Computed values

* KNa2CeCl8 in P2/m, no. 10: r²SCAN+rVV10 shifted to the HSE06 gap refractive index extrapolated to infinite wavelength 2.11, ε_∞ 4.46, birefringence in the long-wavelength limit 0.981, refractive-index anisotropy at 589 nm 0.475, optical absorption edge at 1 μm⁻¹ (direct transitions only) 1.82 eV, calculated E_onset − E_g 0.00 eV
* RhPSe in P213: r²SCAN+SOC spin splitting ΔE_VB 35 meV, spin-splitting energy ΔE (CB) 40 meV
* Sc4GaAsSe2 in P2/m, no. 10: r2SCAN meta-GGA plasma frequency ω_p 2.53 eV, √⟨v_F²⟩ 4.61 ×10⁵ m/s, resistivity–mean free path product (ρλ) 37.2 ×10⁻¹⁶ Ω m², ħω_p,min 2.36 eV, largest principal plasma frequency 2.73 eV, resistivity scaling figure of merit ρλ for the best axis 33.5 ×10⁻¹⁶ Ω m²
* C13H22O3 in P2_1, no. 4: r²SCAN+rVV10 hull distance 107 meV/atom, E_coh 4.50 eV per atom, mass density 1.35 g cm⁻³
* Ba4P3 in Pbam, no. 55: r²SCAN+rVV10 C11 59.7 GPa, C12 22.0 GPa, C13 25.0 GPa, C22 45.0 GPa, C23 25.5 GPa, C33 68.3 GPa
* Mg2MnTi3S8 in R-3m, no. 166: r2SCAN meta-GGA magnetic polarization J 0.29 T, spin polarization ratio at the Fermi level 100 %
* Ca2NiFeN2 in Pmmm, no. 47: r2SCAN meta-GGA principal component of the electric field gradient at the calcium site -2.45 ×10²¹ V/m², Ca-site field-gradient asymmetry parameter 0.22, absolute value of eQV_zz/h at the calcium nucleus 2.42 MHz, highest nuclear quadrupole resonance frequency of calcium 0.516 MHz, principal component of the electric field gradient at the nickel site -2.67 ×10²¹ V/m², Ni-site field-gradient asymmetry parameter 0.10
* SrV3O9 in C222_1, no. 20: r2SCAN meta-GGA NN V–O separation 1.62 angstrom, NN Sr–O separation 2.57 angstrom
* C5H8ClN3 in C2/m, no. 12: r²SCAN+rVV10 shear modulus 5.5 GPa, Young's modulus of elasticity 14.9 GPa, Poisson ratio 0.35, mass density 1.51 g cm⁻³, modulus of hydrostatic compression 14.6 GPa, universal anisotropy index A^U 2.3
* Ag7SiF12 in R-3, no. 148: r2SCAN meta-GGA product of resistivity and electron mean free path along the least favourable axis 117 ×10⁻¹⁶ Ω m², current spin polarisation P -91 %
* Ca3InO in P6_3/mmc, no. 194: r2SCAN meta-GGA net magnetization 0.16 Bohr magnetons per atom
* La2AuGa3 in Fmmm, no. 69: r2SCAN meta-GGA bare conduction-electron plasma energy E_p 2.92 eV, smallest eigenvalue of the unscreened plasma frequency tensor 2.66 eV, position of the lowest plasmon resonance 13.03 eV, fraction of incident sunlight absorbed by an opaque specimen 48 %, fraction of daylight transmitted by a 10-nm-thick film 31 %, bandwidth of hyperbolic dispersion 0.00 eV
* C16H16O6 in P-1, no. 2: r²SCAN+rVV10 mean Bader charge on carbon atoms 0.37 e, mean Bader charge on hydrogen atoms 0.07 e, mean Bader charge on oxygen atoms -1.18 e
* YIr3P2 in C2/m, no. 12: r2SCAN meta-GGA mean Bader charge on yttrium atoms 1.83 e, mean Bader charge on iridium atoms -0.50 e, mean Bader charge on phosphorus atoms -0.17 e
* LaYAg in I4mm, no. 107: r2SCAN meta-GGA interband contribution to ε_2 at 3 eV 8.9, interband contribution to ε_2 at 5 eV 4.6
* RbSn2MoF8 in P-1: r²SCAN+U electron eff. mass (18° off the (100) normal) 0.64 m₀, electron effective mass at 19° from the b axis 0.98 m₀, m_e* at 9° from c 1.2 m₀
* KGeIO6 in P312, no. 149: r2SCAN meta-GGA hull distance 6 meV/atom, E_coh 3.71 eV per atom, mass density 4.19 g cm⁻³, DFT+SOC formation energy -1.145 eV per atom
* ZrCuZnSn in Pmmm, no. 47: r2SCAN meta-GGA Sn 5s orbital occupancy per atom 1.4, occupied Sn 5s band centre relative to E_F -8.09 eV, Sn 5p orbital occupancy per atom 3.2, occupied Sn 5p band centre relative to E_F -3.46 eV
* YBiFe6(BO3)8 in P2, no. 3: r²SCAN+U ratio of bulk modulus to shear modulus 2.85, speed of sound (longitudinal) 7.61 km/s, transverse elastic wave velocity v_t 3.72 km/s, average speed of sound 4.18 km/s, Debye temperature (Θ_D) 576 K, amorphous limit of the lattice thermal conductivity 1.8 W m⁻¹ K⁻¹
* Nb4Ga2N in Pbam: r2SCAN meta-GGA absolute value of eQV_zz/h at the nitrogen nucleus 0.229 MHz, highest nuclear quadrupole resonance frequency of nitrogen 0.185 MHz
* MgAg2Ga in P6_3/mmc, no. 194: r2SCAN meta-GGA plasma frequency ω_p 6.56 eV, √⟨v_F²⟩ 11.1 ×10⁵ m/s, resistivity–mean free path product (ρλ) 13.1 ×10⁻¹⁶ Ω m², ħω_p,min 4.82 eV, largest principal plasma frequency 7.28 eV, resistivity scaling figure of merit ρλ for the best axis 11.0 ×10⁻¹⁶ Ω m²
* NbWO5 in C2/c, no. 15: r²SCAN+U NN W–O separation 1.87 angstrom, NN Nb–O separation 1.91 angstrom
* MnFeRuGa in Cm: r2SCAN meta-GGA density of states at the Fermi level 0.41 per eV per atom
* SrAlSi in P-6m2, no. 187: r2SCAN meta-GGA volume-normalized absorption cross section of a small nanosphere in water (400–700 nm) 12 μm²/μm³, volume-normalized absorption cross section of a small nanosphere in water (700–1350 nm) 12 μm²/μm³